{"compound": "Cu12Ga3Al", "space_group": "Im-3m", "method": "DFT-r2SCAN", "net spin moment [μ_B/atom]": 0.00}
{"compound": "CsY3Te4", "space_group": "R-3m", "method": "r²SCAN+rVV10", "D_calc [g/cm³]": 5.55, "decomposition energy ΔEd (compound minus competing phases) [meV per atom]": 15, "E_coh per atom [eV atom⁻¹]": 4.59, "density of states at the Fermi level [per eV per atom]": 0.29}